Compound  Symmetry  Functional  Result
KNaCa2(BO3)2  P-6  DFT-r2SCAN  formation energy per atom -2.75 eV atom⁻¹
LiCa<sub>2</sub>SbTe<sub>4</sub>  No. 139  rev-vdW-DF2  formation energy per atom -1.05 eV atom⁻¹
PtGa2Te4  I4/m  r2SCAN+rVV10  frequency of the softest optical mode at the Brillouin-zone center 68 cm-1; highest Γ-point phonon frequency including LO–TO splitting 236 cm-1; 1/ε<sub>∞</sub> − 1/ε_0 0.0136
SrPt<sub>5</sub>  No. 191  DFT-r2SCAN  magnetic moment 0.00 Bohr magnetons per atom